Computed values

dihafnium silicide [I4/mcm] was studied in r²SCAN, where its Wad on GaN(10−10) (r2SCAN) equals 2.94 J m⁻², its interface energy with GaN(10−10) (r2SCAN) equals 1.32 J m⁻² and its Wad/W_coh on GaN(10−10) (r2SCAN) equals 0.61.